Calculated properties

Sn4SiCGe4 (P1), +0.5% biaxial strain in the (001) plane | optPBE-vdW | volume: 25 Å³/atom
Au2 Ga3 Zn1 (#224) | PET-OMAD-S (machine-learned potential) | volume: 18 Å³/atom
C$_{4}$H$_{9}$N$_{7}$ (#11), 2 GPa | HSEsol | calculated E$_{gap}$: 6.3 eV
MgCdPt3Si (R3m) | optB86b-vdW | DOS near E$_{F}$ (about ±0.2 eV): 0.212 states/eV per atom
Fe1 Mn2 Mo1 O6 (#146) | PBEsol (remark: doubtful) | DOS near E$_{F}$ (about ±0.2 eV): 0.583 states/eV per atom | spin polarization around the Fermi energy: -59.10 %
Co4 Mn1 Ti1 (#216), +3% biaxial (001) strain at constant perpendicular cell length | r2SCAN (remark: doubtful) | DOS near E$_{F}$ (about ±0.2 eV): 0.972 states/eV per atom | spin polarization around the Fermi energy: -54.20 % | maximum spin magnetic moment on a single atom: 3.633 μB
Ac1 In1 O1 Te2 (#129) | r2SCAN | volume: 28 Å³/atom
arsenic(III) selenide (As$_{2}$Se$_{3}$) (#12), +2% [010] uniaxial strain, lateral dimensions fixed | HSE06+D3 | calculated min. direct gap: 1.074 eV | energy difference ΔE with respect to the unstrained lattice: 3.157 meV/atom | uniaxial stress (+ tensile, − compressive): 2.111 GPa [lab value: unstrained As2Se3 (phase not stated): smallest direct gap = 2.2 eV (single crystal, optical absorption and photoconduction)]